With HISS, we obtain for a monovacancy (V_Si) in silicon (net spin 0 μB at charge 0 and 1 μB at charge -1) (remark: the spin is unsure; a lower electronic state was found; from an extrapolated curve; such barriers missed their lab check, and real ones can be far lower) a classical electron capture barrier at charge 0 from the configuration coordinate diagram of 0.04 eV.

With DD-r2SCAN, we obtain for a carbon interstitial (C_i) in germanium (net spin 0 μB at charge 0 and 1 μB at charge -1) (remark: the spin is unsure; a lower electronic state was found; the carrier changes its orbital on the way; one vibration describes it poorly; from an extrapolated curve; such barriers missed their lab check, and real ones can be far lower) a classical electron capture barrier at charge 0 from the configuration coordinate diagram of 0.26 eV.

With HSE, we obtain for Co on Hf's site in monoclinic HfO2 [P21/c] (net spin 2 μB at charge +1 and 3 μB at charge 0, in a metastable form at charge 0) (remark: the same atoms are lower as another defect; the spin is unsure; a lower electronic state was found; the host also self-traps holes; such barriers missed their lab check, and real ones can be far lower) a classical activation energy for hole capture at charge 0, from the CC diagram of 0.02 eV and a Marcus-theory energy barrier to hole capture, initial charge 0 of 0.03 eV.

With r²SCAN, we obtain for interstitial W in wurtzite GaN [P63mc] (net spin 1 μB at charge +1 and 0 μB at charge 0) (remark: the same atoms are lower as another defect; such barriers missed their lab check, and real ones can be far lower) a classical electron capture barrier at charge +1 from the configuration coordinate diagram of 0.08 eV, a Marcus-theory energy barrier to electron capture, initial charge +1 of 0.08 eV and a Marcus-theory energy barrier to hole capture, initial charge 0 of 1.42 eV.